Simulation summary

| crystal | space group | method | perceptual lightness L* | a* value | b* | chroma in the CIE L*a*b* colour space |
|---|---|---|---|---|---|---|
| Ag1 Cu2 Pd1 Sc4 | R-3m, No. 166 | r²SCAN | 68 | 11 | 15 | 18 |
| Ca1 Cu1 In4 | Cmcm, No. 63 | r²SCAN | 88 | 1 | 1 | 1 |